DFT results

Task: estimate the HSE06+D3(BJ) result for an O dangling bond (backed by two Hf) near the interface of amorphous HfO2 on monolayer WSe2 (1.6 Å into the amorphous HfO2 from interface 1) (remark: one site in one model; shallow levels aren't counted).
Answer: q (stable for all E_F in the 1L-WSe2 gap) -1 e